AsSeCl (P3m1, trigonal), two-dimensional crystal, 3 layers by rev-vdW-DF2 (remark: doubtful) => work function φ 4.28 eV
Ga4ZrSc (Imm2, orthorhombic), (010) facet, 13.1 Å film by rev-vdW-DF2 => work function φ 4.54 eV
Ba3TcO6 (C2/m), (010) surface, 9.0 Å film by PBEsol => work function φ 3.02 eV
PdPt2Te6, film with its surfaces parallel to the (11-20) planes, about 10 Å thick ({10-10} on the underlying hexagonal axes) by PBEsol => work function φ 4.87 eV